Computed values

Q: What does GFN1-xTB (tight binding) give for Rh7Ti [Fm-3m, no. 225]?
A: The polycrystalline longitudinal sound velocity is 5.335 km/s, the aggregate shear-wave velocity VS is 3.042 km/s and the Debye temperature ΘD from the average sound velocity is 415.9 K.

Task: estimate the DFT (PBEsol) result for Ag2BaGaSn [Imm2, no. 44].
Answer: polycrystalline longitudinal sound velocity 3.344 km/s, aggregate shear-wave velocity VS 1.636 km/s and Debye temperature ΘD from the average sound velocity 189.3 K

Q: What does DFT (r2SCAN) give for BeMg3Se4 [P-43m, no. 215]?
A: The polycrystalline longitudinal sound velocity is 5.019 km/s, the aggregate shear-wave velocity VS is 2.589 km/s and the Debye temperature ΘD from the average sound velocity is 300.3 K.

Q: What does PET-OMat-S (machine-learned potential) give for Cr4NiGaS8 [F-43m]?
A: The polycrystalline longitudinal sound velocity is 5.950 km/s, the aggregate shear-wave velocity VS is 3.383 km/s and the Debye temperature ΘD from the average sound velocity is 432.7 K.

Q: What does DFT (PBEsol) give for AsB2K6PSb2 [P1, no. 1]?
A: The polycrystalline longitudinal sound velocity is 3.154 km/s, the aggregate shear-wave velocity VS is 1.637 km/s and the Debye temperature ΘD from the average sound velocity is 170.8 K.

Task: estimate the DFT (PBEsol) result for Sr4BiMoH4 [Cmmm].
Answer: polycrystalline longitudinal sound velocity 3.394 km/s, aggregate shear-wave velocity VS 1.877 km/s and Debye temperature ΘD from the average sound velocity 221.2 K

Q: What does DFT-LDA give for SrCaNBr [P2/m]?
A: The polycrystalline longitudinal sound velocity is 5.029 km/s, the aggregate shear-wave velocity VS is 2.904 km/s and the Debye temperature ΘD from the average sound velocity is 347.5 K.

Q: What does DFT (PBEsol) give for AlAs2B3NP [Cm, no. 8]?
A: The polycrystalline longitudinal sound velocity is 7.974 km/s, the aggregate shear-wave velocity VS is 4.719 km/s and the Debye temperature ΘD from the average sound velocity is 668.9 K.

Task: estimate the DFT (PBEsol) result for ClI5In2KY [P1, no. 1].
Answer: polycrystalline longitudinal sound velocity 1.963 km/s, aggregate shear-wave velocity VS 0.821 km/s and Debye temperature ΘD from the average sound velocity 79.42 K

Q: What does DFT (PBEsol) give for Ni3Pd [I4/mmm]?
A: The polycrystalline longitudinal sound velocity is 5.773 km/s, the aggregate shear-wave velocity VS is 2.979 km/s and the Debye temperature ΘD from the average sound velocity is 439.6 K.

Q: What does PET-OMat-S (machine-learned potential) give for HfNiPb [F-43m]?
A: The polycrystalline longitudinal sound velocity is 4.084 km/s, the aggregate shear-wave velocity VS is 2.306 km/s and the Debye temperature ΘD from the average sound velocity is 281.9 K.

Task: estimate the DFT (r2SCAN) result for CdPbSnS3 [Pmn21].
Answer: polycrystalline longitudinal sound velocity 3.347 km/s, aggregate shear-wave velocity VS 1.829 km/s and Debye temperature ΘD from the average sound velocity 209.9 K

Q: What does DFT (PBEsol) give for AlB4Cd [Immm, no. 71]?
A: The polycrystalline longitudinal sound velocity is 7.383 km/s, the aggregate shear-wave velocity VS is 3.965 km/s and the Debye temperature ΘD from the average sound velocity is 618.0 K.

Q: What does DFT (PBEsol) give for In2Nb5V [I4/mmm, no. 139]?
A: The polycrystalline longitudinal sound velocity is 5.183 km/s, the aggregate shear-wave velocity VS is 2.615 km/s and the Debye temperature ΘD from the average sound velocity is 334.2 K.

Q: What does DFT (PBEsol) give for Al3IrTiW [Amm2, no. 38]?
A: The polycrystalline longitudinal sound velocity is 5.449 km/s, the aggregate shear-wave velocity VS is 2.849 km/s and the Debye temperature ΘD from the average sound velocity is 387.4 K.

Task: estimate the PET-OMat-S (machine-learned potential) result for NTi4 [Pm-3m, no. 221].
Answer: polycrystalline longitudinal sound velocity 7.431 km/s, aggregate shear-wave velocity VS 4.141 km/s and Debye temperature ΘD from the average sound velocity 563.0 K

Task: estimate the PET-MAD-S 1.6 (machine-learned potential) result for C2GeSi2Sn5 [Cm, no. 8].
Answer: polycrystalline longitudinal sound velocity 4.853 km/s, aggregate shear-wave velocity VS 2.726 km/s and Debye temperature ΘD from the average sound velocity 320.9 K

Task: estimate the SevenNet-l3i5 (machine-learned potential) result for GaOSc3 [Pm-3m, no. 221].
Answer: polycrystalline longitudinal sound velocity 5.556 km/s, aggregate shear-wave velocity VS 3.419 km/s and Debye temperature ΘD from the average sound velocity 442.1 K

Q: What does DFT (PBEsol) give for AgAl3Cu2S6 [C2, no. 5]?
A: The polycrystalline longitudinal sound velocity is 5.799 km/s, the aggregate shear-wave velocity VS is 2.803 km/s and the Debye temperature ΘD from the average sound velocity is 352.4 K.

Task: estimate the EAM (force field) result for Co4MgZr [F-43m, no. 216].
Answer: polycrystalline longitudinal sound velocity 5.863 km/s, aggregate shear-wave velocity VS 2.938 km/s and Debye temperature ΘD from the average sound velocity 406.3 K

Task: estimate the DFT (PBEsol) result for Sr2LaFe2RuO9 [P-3m1].
Answer: polycrystalline longitudinal sound velocity 6.846 km/s, aggregate shear-wave velocity VS 3.764 km/s and Debye temperature ΘD from the average sound velocity 555.2 K

Q: What does DFT (PBEsol) give for Ca3Pb2SnTe6 [C2/m, no. 12]?
A: The polycrystalline longitudinal sound velocity is 3.523 km/s, the aggregate shear-wave velocity VS is 1.997 km/s and the Debye temperature ΘD from the average sound velocity is 208.1 K.

Q: What does DFT (PBEsol) give for Ag3RuSi4Yb2 [C222, no. 21]?
A: The polycrystalline longitudinal sound velocity is 4.615 km/s, the aggregate shear-wave velocity VS is 2.476 km/s and the Debye temperature ΘD from the average sound velocity is 318.0 K.

Q: What does DFT (PBEsol) give for Ag3AuPd6Sn2 [Cm, no. 8]?
A: The polycrystalline longitudinal sound velocity is 4.310 km/s, the aggregate shear-wave velocity VS is 2.024 km/s and the Debye temperature ΘD from the average sound velocity is 268.7 K.